DFT results

AlOF in the amorphous phase, ligand transfer F* + TiCl4 → Cl* + TiFCl3, which hands Cl to a top Al atom (originally bonded to 4 F and 2 O), surface unit cell of 1.39 nm²; HSE06-D3(BJ)//r²SCAN+rVV10 (remark: r2SCAN+rVV10 missed its lab check on barriers; a higher saddle may lie on the way; a lower path may exist; one site of one small amorphous model; the barrier may be largely the molecule's release from another site; the starting site has a lower form); energy barrier from the adsorbed state: 1.74 eV; apparent activation barrier relative to the separated reactants: 0.09 eV; E_a,rev (from the adsorbed products): 0.74 eV
gaseous Me2C=CH2, name: isobutene; ωB97M-V without VV10//ωB97X-D3(BJ); permanent electric dipole moment: 0.56 D; α_iso (static, electronic): 7.86 Å^3
rutile SnO2, interstitial indium (In_i) diffusion, path: the lowest for long-range travel along one line, charge +3; DFT-r2SCAN (remark: a rival form or path lies close; not checked against measurements); migration energy E_m at ΔV/V_0 = -1.5% (hydrostatic): 0.386 eV; migration energy E_m at ΔV/V_0 = +1.5% (hydrostatic): 0.375 eV; E_m at -2% biaxial (001) in-plane strain: 0.417 eV; E_m at +2% biaxial (001) in-plane strain: 0.335 eV; migration energy at -1% strain under uniaxial stress along [100], most favorable orientation: 0.455 eV; migration energy at +1% strain under uniaxial stress along [100], most favorable orientation: 0.447 eV
monoclinic ZrO2, space group P21/c, with Sn substituted on 18.8% of the cation sublattice, fully relaxed Zr26Sn6O64 supercell, one special quasi-random structure; DFT-HSE06 (remark: not checked against measurements); average high-frequency dielectric constant ε_∞: 4.44
a single Mo adatom on monolayer MoS2 under 1.5% of biaxial tension; transition-state theory on PBEsol with r²SCAN+rVV10's prefactor (remark: the same calculation in r2SCAN+rVV10 missed its lab check on barriers; the adatom is metastable, as it's lower once it enters or rearranges the surface; assumes that the spin changes freely along the path); rate constant k_hop(25 °C) per path, easiest direction: 0.030 s⁻¹; rate constant k_hop(100 °C) per path, easiest direction: 27 s⁻¹; rate constant k_hop(250 °C) per path, easiest direction: 65000 s⁻¹; rate constant k_hop(400 °C) per path, easiest direction: 4.8e+06 s⁻¹
diamond cubic Si, Pt_Si, most stable geometry for each charge state; DD-r²SCAN; ε(2+/+) − E_v: 0.06 eV; pressure coefficient of ε(+2/+1) − E_V: -3 meV/GPa; pressure dependence of the (+2/+1) level depth below E_C, d(E_C − E_T)/dP: -14 meV/GPa [lab value: Si (Fd-3m): defect level above the valence band = 70 meV (for Pt, double donor, ++/+, approximate)]
free-standing rutile (P42/mnm) TiO2(100) slab with 6 cation layers, clean surface; HSE06 on r²SCAN+rVV10 geometries (remark: not checked against measurements); surface energy γ (mean of both faces): 0.76 J/m2; absolute difference in E_vac between the top and bottom surfaces: 0.00 eV
gas-phase reaction IrCl(PF3)2 + H2 → IrH(PF3)2 + HCl; ωB97M(2)//PBE0-D3(BJ) (remark: not checked against measurements); reaction enthalpy ΔH_r at T = 298 K: 123.1 kJ/mol
amorphous In-Zn oxide (In:Zn = 1:1), Zn atom (with a share of the trapped electrons; neighbours O at 1.97, 2.03 and 2.11 Å; nearest metal In at 2.73 Å; 2.41 Å from the defect) at interstitial H (charge -1; as a hydroxyl; nearest metals Zn at 2.4 Å, Zn at 2.5 Å, In at 2.5 Å, In at 2.6 Å and In at 2.7 Å); LAK ΔSCF on r²SCAN geometries (remark: not checked against measurements; a learned potential made the glass; it may ionize in a larger cell; metals trap two of the electrons, and in HSE06 such forms are almost never as stable as charge +1; includes a lasting rearrangement of the glass; without the cell's charged background, about 0.2 eV higher per unit of positive charge); zinc 2p core-level binding energy minus its mean value in the film without defects: -0.18 eV
YAg2 (I4/mmm), r2SCAN structure; DFT-PBEsol; Fermi velocity averaged over the Fermi surface: 6.66 ×10⁵ m/s
pristine monoclinic HfO2(-111), surface O atom (bonded to H and 2 Hf; 0.1 Å above the adsorbate-free surface's top heavy atom) beside reacted acetylacetone (enol) (split into C5H7O2 (on Hf) and H (on O)), areal coverage of 0.76 per square nanometer; HSE06 ΔSCF on r²SCAN+rVV10 geometries (remark: its lab check passed, but had no case like this; other products may be lower); BE(O 1s) relative to E_vac of the surface prior to adsorption (single-line experimental calibration): 537.00 eV; O 1s core-level shift with respect to the substrate line: 1.51 eV
CH adsorbed on Si-terminated tetragonal WSi2(112); rev-vdW-DF2 (remark: the surface itself rearranges); q_ads (Bader): -1.68 e; ΔΦ upon adsorption (1 adsorbate per 1.24 nm²): -0.15 eV; maximum harmonic vibrational wavenumber of the adsorbate: 3049 cm^-1